With HSE06 ΔSCF on r2SCAN geometries, we obtain for a metal with a share of the trapped electrons at an O vacancy holding one H (charge -1; with two electrons trapped on metals) in a-InGaZnO$_4$ cooled at a rate of 3 × 10¹² K/s (remark: not checked against measurements; a learned potential made the glass; some sites may ionize in a larger cell; some sites include a lasting rearrangement of the glass; most sites are probably less stable than at charge +1) a Ga 2p XPS BE shift variability between sites where the probed atom is Ga (1 SD, n = 24) of 0.25 eV and an In 3d XPS BE shift variability between sites where the probed atom is In (1 SD, n = 23) of 0.23 eV.